compound; case; functional; work function [eV]
dinickel silicide; (100) surface slab, ~8 Å thick; SCAN+rVV10; 4.9